According to r²SCAN+rVV10, one calcium atom on an unsupported, defect-free monolayer of 1T-HfS2 (at its adsorption site) has a Bader charge of Ca of 1.53 e and a shortest Ca-S distance of 2.60 Å.
At the r²SCAN+rVV10//rev-vdW-DF2 level, AlCl2I adsorbed on the Al/Ir-terminated IrAl(110) surface (remark: the same calculation in rev-vdW-DF2 missed its lab check on binding energies) shows a harmonic free energy of adsorption at 10 Pa (200 °C) of -1.70 eV, a harmonic free energy of adsorption at 10 Pa (300 °C) of -1.44 eV and a harmonic free energy of adsorption at 10 Pa (400 °C) of -1.18 eV.
At the HSE06 on r²SCAN geometries level, a Zn atom (bonded to 4 O; 2.89 Å from the defect) at interstitial H (charge -1; as H on metal; nearest metals Ga at 1.6 Å, Zn at 2.6 Å, Zn at 2.9 Å, Zn at 3.0 Å and Zn at 3.0 Å) in amorphous In-Ga-Zn oxide (In:Ga:Zn = 1:1:4) (remark: such values missed their lab check; a learned potential made the glass; usually not the lowest form at this charge) shows a quadrupole coupling C_Q of ⁶⁷Zn of 14.9 MHz.
According to r²SCAN ΔSCF on r²SCAN+rVV10 geometries, a surface O atom (bonded to H, and to Si of the adsorbate; donating an H bond to O; 0.8 Å above the adsorbate-free surface's top heavy atom) beside intact adsorbed SiCl4 on MgO with a hydroxylated (111) face carrying bridging OH at an areal density of 13.1 nm⁻² (coverage = 1.09/nm2) (remark: its lab check passed, but had no case like this; a bond of the surface opens) has a core-level O 1s binding energy (from the vacuum level of the adsorbate-free surface, calibrated to one measured line) of 535.37 eV, a core-level O 1s binding-energy shift (relative to the substrate's own line) of 3.14 eV, an initial-state part of the O 1s shift (relative to the substrate's own line) of 2.83 eV and a final-state (screening) part of the O 1s shift (relative to the substrate's own line) of 0.31 eV.